Calculated properties

We ran r2SCAN+rVV10//rev-vdW-DF2 on the reaction MoBr* + H* → Mo* + HBr* on Mo/Si-terminated tetragonal MoSi2(110) (remark: this method puts whole depositions too far uphill) and found that its reaction energy relative to isolated adsorbed species, without coadsorbate interactions is 2.02 eV. When the reaction Ru(CH3NC(CH3)NCH2)(Me-amd)(CO)2* → Ru(Me-amd)(CO)2* + CH3NC(CH3)NCH2* on Al/Ru-terminated RuAl(110) (Me-amd: N,N'-dimethylacetamidinate) is calculated with harmonic transition-state theory on optB88-vdW//rev-vdW-DF2 (remark: the same calculation in rev-vdW-DF2 missed its lab check on barriers; the barrier may be far too high, as the path may not begin at the reactant's lowest pose), the log10 of the forward rate coefficient in s⁻¹ at 200 °C is 4.1, the log10 of the forward rate coefficient in s⁻¹ at 300 °C is 5.7, the log10 of the forward rate coefficient in s⁻¹ at 400 °C is 6.8 and the log10 of the backward rate constant in site⁻¹ s⁻¹ at 300 °C and unit coverages is 0.5. We ran HSE06 on r2SCAN geometries on a Ga atom (bonded to 4 O at 1.82 to 1.91 Å) in amorphous Ga-Zn-O with Ga:Zn = 5:1 (sample 8, generated by quenching, no defect introduced) (remark: such values missed their lab check; a learned potential made the glass) and found that its ⁷¹Ga quadrupole coupling constant (C_Q) is 21.7 MHz. When an O atom (bonded to 1 In and 3 Ga; to 1 In and 2 Ga without the defect; 2.65 Å from the defect) at an O vacancy (charge +2; the missing O was bonded to 3 Ga; nearest metals Ga at 1.8 Å, Ga at 2.1 Å, Ga at 2.8 Å, In at 3.1 Å and Ga at 3.5 Å) in amorphous In-Ga-O with In:Ga = 1:2 is calculated with LAK on r2SCAN geometries (remark: such values missed their lab check; a learned potential made the glass; the sign means little, as η is near 1), the oxygen-17 quadrupolar coupling C_Q is -1.78 MHz. We ran HSE06 ΔSCF on r2SCAN+rVV10 geometries on a C atom (in C4H10AlO3; bonded to 2 H, C and Al; one of 2 alike) of the adsorbed product of the step O-AlEt2* + O3 → O-AlEt(CH2CH2-OOOH)* (earlier: AlEt3 monomer binds at O-H and loses Et as C2H6) on α-cristobalite SiO₂(101) surface with 4.9 single silanol groups per nm² (areal coverage of 0.61 per square nanometer) (remark: not checked against measurements; the product may have lower forms) and found that its C 1s core-level shift vs. C bonded to 2 H, C and Al in gas-phase Al(C2H5)3 is -0.21 eV. We ran PBEsol ΔSCF on r2SCAN geometries on a silicon substitutional on gallium complexed with a lithium substitutional on gallium in monoclinic gallium(III) oxide (charge -1, on the Ga site with 4 O at 1.84 to 1.87 Å and the Ga site with 6 O at 1.94 to 2.07 Å, atom: Si with 4 O at 1.61 to 1.68 Å, part of the defect) (remark: such values missed their lab check; the frozen core may make Si's shifts 10 to 20% too large) and found that its Si 2p XPS chemical shift vs. Si on the Ga site (q = +1) is -0.81 eV. When La on Hf's site next to Y on Hf's site in HfO2 (space group Pca21) (charge -1, spin 1/2, about C1 symmetry, nucleus: Hf with 7 O at 2.03 to 2.27 Å, 2.06 Å from the atom with the most spin) is calculated with DFT-HSE06 (remark: this charge is never the stable one; the electron may be partly the host's own), the N↑ − N↓ in the atom's Voronoi cell is -0.015 electrons, the PAW-sphere s spin population of the atom is -0.001 electrons, the local p-channel spin population (PAW-sphere projection) is -0.001 electrons and the integrated d spin density inside the atomic PAW sphere is -0.015 electrons. When an O vacancy near the interface of Al2O3 on cation-terminated In0.5Ga0.5As(001) (5.8 Å into the amorphous Al2O3 from interface 1, the upper cation-terminated (001) face of In0.5Ga0.5As against Al2O3, total charge 0, reaction: the O vacancy + H2 → 2 H on its cations) is calculated with r2SCAN+rVV10 (remark: one path at one site in one model; the H2 is bound to the site; not checked against measurements), the ΔE‡ (forward) is 0.04 eV, the reverse barrier is 1.98 eV and the reaction energy, ΔE is -1.94 eV. When Hf on La's site next to interstitial O in hexagonal La2O3 (space group P-3m1) (in its lowest form at each charge) is calculated with DD-r2SCAN (remark: not checked against measurements), the transition level (-1/+1) above Ev is 2.28 eV, the pressure coefficient of the energy separation from the VBM up to the (+1/-1) level is 13 meV/GPa and the pressure dependence of the (+1/-1) level depth below EC, d(EC − ET)/dP is -10 meV/GPa. When the ligand redistribution RhCl₃(g) + SiH₂Cl₂(g) → RhHCl₂(g) + SiHCl₃(g) is calculated with r2SCAN-D4//ωB97X-D3(BJ) (remark: not checked against measurements; a ground state's spin is unsure), the enthalpy change of the reaction at 298 K is -118.2 kJ mol⁻¹. When NH₂ on Cp-precovered Mo(321) (2.4 Cp/nm²) (surface cell area 1.67 nm²) is calculated with r2SCAN+rVV10//rev-vdW-DF2 (remark: the same calculation in rev-vdW-DF2 missed its lab check on clean surfaces; the layer rearranges into a lower form than its reference), the ΔEf [NH₃(g)/H₂(g) reference] is -1.54 eV. We ran LC-ωPBE-D3(BJ)/SMD//B3LYP-D4 on the aqueous cleavage of the Si-O bond of Si(OH)2-O in the ring Si(OH)2O(SiH2O)3 (a cluster model of SiO2) by water (helped by NH3) (3 further explicit waters, etchant at 1 mol/L, associative path) (remark: this method missed its lab check) and found that its free energy of activation ΔG_act (25 °C, max. rise from reactants or any prior minimum) is 61.4 kJ mol⁻¹ and its log10 k (Eyring, per bond, k in s⁻¹, 25 °C, 1 M etchant) is 2.0. When the polar Pca2₁ phase of HfO₂ with 6.25 cat.% Y and compensating vacancies on 1.56% of O sites ((111) film biaxially strained by 0%, one Hf₃₀Y₂O₆₃ SQS, P reversal in 32 f.u., lowest path found, path unconstrained) is calculated with DFT-PBEsol (remark: not checked against measurements), the polarisation switching barrier is 41.0 meV per formula unit. When the first transition state in the aqueous oxidation of the Si-Si bond of SiHF2-SiH3 (a cluster model of silicon) by H2O2 with HF (3 further explicit waters, etchant at 1 mol/L, its parts already together, multistep oxidation; at this point: Si-O forms and H transfer) is calculated with B3LYP-D4/C-PCM, the Si–Si_LG distance (LG: leaving group) is 2.359 Å, the abs(ν_imag) is 505 cm⁻¹, the length of the forming Si–O bond is 1.951 Å and the forming bond–leaving group bond angle is 87 degrees. We ran transition-state theory on HSE06-D3(BJ)//r2SCAN+rVV10 with a ωB97M-V cluster correction on the reaction Si-H* + GaMe3 → Si-Me* + GaHMe2 (ligand's swap with surface hydrogen) on Si(100)-2×1 slab with the dangling bond of every dimer atom saturated by one H (1.18 nm² supercell) (remark: not checked against measurements) and found that its log10 of the rate constant (s⁻¹) for reaction from the adsorbed state at 300 °C is 0.3 and its log10 of the rate constant (s⁻¹) for reaction from the adsorbed state at 400 °C is 1.9. We ran r2SCAN+rVV10 on the polar Pca2₁ phase of Hf₀.₅Zr₀.₅O₂ with 3.12 cat.% Mg and compensating vacancies on 1.56% of O sites (Zr₁₆Hf₁₅MgO₆₃ SQS (one configuration), (001) film strained biaxially by +1%, collective polarization reversal, anions crossing the cation planes, Pbcm-mediated) and found that its average relative displacement of anions and cations on polarization reversal is 0.715 Å and its anion effective charge Z_eff averaged over its displacement is -2.03 e. We ran DFT-PBEsol on the band of the O-H stretch of hydrogen-bonded OH bonded to Al and Hf (one mode per cell) at the reacting site after the step O-H* + Hf(NMe2)4 → O-Hf(NMe2)3* + HNMe2 on OH/H-terminated AlN(101̄0) (one OH on each surface Al, one H on each surface N) (cell area 0.9 nm²) (remark: not checked against measurements; the product may have lower forms) and found that its IR intensity per cell with the field normal to the surface is 0.0 km/mol. When a freestanding (1̄11)-oriented monoclinic Hf₀.₅Zr₀.₅O₂ (P21/c) thin film with a thickness of 6 cation layers (Hf and Zr in alternate planes, with 2 H2O taken up on each face, doped with 2 Gd for Hf and 1 O vacancy per 44 Å² cell, dopants in the middle layers) is calculated with r2SCAN+rVV10 (remark: not checked against measurements), the solution energy relative to bixbyite Gd₂O₃ and monoclinic HfO₂ is 0.728 eV per Gd. We ran r2SCAN-D4//ωB97X-D3(BJ) on the gas-phase ligand exchange MoO2I2 + Al(N(CH3)2)3 → MoO2(N(CH3)2)I + Al(N(CH3)2)2I (remark: not checked against measurements) and found that its enthalpy change of the reaction at 298 K is -59.9 kJ mol⁻¹. When the TaC(110)/wz-AlN(0001)/TaC(110) stack in short circuit (tFE = 8 cation layers, TaC (rock salt) strained to the FE, abrupt interfaces, single domain) is calculated with LDA on r2SCAN+rVV10 geometries (remark: not checked against measurements; an electrode reconstructed), the internal electric field along the film normal (positive along the polarization) is -0.6 MV/cm. When the first-order saddle point along the gas-phase oxidative-addition pathway from RhCl₃ + Si₂H₆ to Rh(SiH₃)₂Cl₃ (triplet channel, reaction step 2 of 2) is calculated with ωB97X-D3(BJ), the imaginary-mode wavenumber (magnitude) is 347 cm⁻¹, the length of the extra rhodium-hydrogen bond connecting the two reaction partners is 2.02 Å, the Mayer bond order of the additional Rh–H bond between the two reactants is 0.22, the net Hirshfeld charge on the first reactant moiety is -0.21 e and the integrated spin density on the atoms of reactant 1 is 1.70. We ran DFT-r2SCAN on H interstitial close to the Ge(001)/Al₂O₃ interface (0.2 Å into the Ge from interface 1, the upper (001) face of Ge against Al2O3, bonded to 1 O at charge +1, bonded to 1 Ge at charge -1, Fermi level at the VBM of Ge, against H2 molecules) (remark: one site in one model; not checked against measurements) and found that its defect formation energy in charge state -1 is 0.52 eV. When an extra scandium atom in porous organosilicate glass (SiCOH) with a 2:3 methyl-to-Si ratio (EF at midgap) is calculated with DD-PBE0 on r2SCAN geometries (remark: not checked against measurements; the glass is a bond-switching model; a higher charge may be more stable), the lowest-energy charge state is 1 e. When a Zn atom (bonded to 3 O; to 4 O without the defect; 3.83 Å from the defect) at interstitial H (charge -1; as a hydroxyl; nearest metals Zn at 2.4 Å, In at 2.6 Å, In at 2.6 Å, In at 2.7 Å and In at 2.9 Å) in amorphous In-Zn oxide (In:Zn = 5:1) is calculated with HSE06 on r2SCAN geometries (remark: such values missed their lab check; a learned potential made the glass; metals trap two of the electrons, and in HSE06 such forms are almost never as stable as charge +1; includes a lasting rearrangement of the glass), the QCC C_Q for Zn-67 is -15.4 MHz. We ran optB88-vdW//rev-vdW-DF2 on the reaction Cu(P(CH3)3)Cp(g) + 1/2 H2(g) → Cu(s) + CpH(g) + P(CH3)3(g) (remark: this method missed its lab check, putting depositions too far uphill) and found that its ΔE_elec of reaction is -0.38 eV, its ΔrG at 200 °C, pi = 1 bar for every gas is -0.68 eV, its ΔrG at 300 °C, pi = 1 bar for every gas is -0.75 eV and its ΔrG at 400 °C, pi = 1 bar for every gas is -0.81 eV. We ran r2SCAN+rVV10//rev-vdW-DF2 on the reaction Ta(CH3O)(NH2)* → Ta(CH3O)* + NH2* on N-terminated ε-TaN(10-11) (remark: this method puts whole depositions too far uphill) and found that its reaction energy relative to isolated adsorbed species, without coadsorbate interactions is -0.11 eV. When one Cl atom on free-standing graphene with a divacancy whose 4 rim atoms each carry one H is calculated with RPBE-D3(0) on r2SCAN+rVV10 geometries (remark: r2SCAN+rVV10 missed the one such barrier measured; the atom probably desorbs more easily than it passes; partly strain, at r2SCAN+rVV10's lattice constant), the activation energy for crossing the sheet from the site where it lands is 3.74 eV. We ran DFT-HSE06 on Ca on Al's site next to a vacancy of O in α-Al2O3 (space group R-3c) (charge 0, spin 1/2, about C1 symmetry, nucleus: O with 4 Al at 1.87 to 1.98 Å, 3.28 Å from the atom with the most spin) and found that its local p-channel spin population (PAW-sphere projection) is 0.028 electrons. When the 180° wall between polar domains on the (101̄0) plane of wurtzite Al₀.₇₄₁Zn₀.₁₃₀Ti₀.₁₃₀N (IDB* zigzag wall, one random alloy configuration, 216-site supercell) is calculated with r2SCAN+rVV10, the mean Al bond length in the bulk-like region of a domain is 1.894 Å, the mean Zn bond length in the bulk-like region of a domain is 2.026 Å, the mean Ti bond length in the bulk-like region of a domain is 1.927 Å, the Al mean bond length (domain wall) is 1.889 Å, the Zn mean bond length (domain wall) is 2.036 Å and the Ti mean bond length (domain wall) is 1.925 Å. We ran DFT-r2SCAN on a Ga atom (with a share of the trapped electrons; neighbours O at 1.89, 1.91 and 1.96 Å; nearest metal Ga at 2.49 Å; 2.65 Å from the defect) at interstitial H (charge -1; as a hydroxyl; nearest metals In at 2.3 Å, Ga at 2.5 Å, Ga at 2.6 Å, Ga at 2.7 Å and Zn at 3.0 Å) in amorphous phase of In-Ga-Zn-O with 2:3:1 cation stoichiometry (remark: such values missed their lab check; a learned potential made the glass; metals trap two of the electrons, and in HSE06 such forms are almost never as stable as charge +1; includes a lasting rearrangement of the glass) and found that its ⁷¹Ga quadrupole coupling constant (C_Q) is -22.9 MHz and its asymmetry parameter η of the electric field gradient tensor is 0.29. We ran PBEsol on HSE06 geometries on a magnesium substitutional on zinc complexed with a lithium substitutional on zinc in InGaZnO₄ (IGZO) (space group P2/m, no. 10) (Ga and Zn ordered in rows, charge 0, spin 1/2, about C1 symmetry, nucleus: Zn with 4 O at 1.97 to 2.03 Å, 2.03 Å from the atom with the most spin) (remark: the isotropic part lacks core polarization) and found that its isotropic part of the zinc-67 hyperfine coupling is -13.6 MHz and its ⁶⁷Zn anisotropic hyperfine constant b (A∥ = a + 2b) is -1.66 MHz. We ran DFT-PBEsol on planar-constrained hexagonal h-GaN with 8.33% of the cations replaced by Ca and 8.33% by Hf (epitaxial constraint: wurtzite-phase (0001), biaxial strain -2%, single quasirandom configuration, Ga₄₀Ca₄Hf₄N₄₈) (remark: the same calculation in HSE06 missed its lab check) and found that its theoretical band gap Eg (counting any defect levels) is 1.50 eV.